Simulation summary

| Formula | System | Method | Remark | Stable charge with the Fermi level at the VBM of monoclinic HfO2 [e] | Stable charge with the Fermi level at the CBM of monoclinic HfO2 [e] |
|---|---|---|---|---|---|
| an O vacancy with added 2 F near the interface of monoclinic HfO2(001) on amorphous SiO2 | 2.5 Å into the monoclinic HfO2 from interface 1 | DFT-r2SCAN | one site in one model; shallow levels aren't counted | 1 | 0.00 |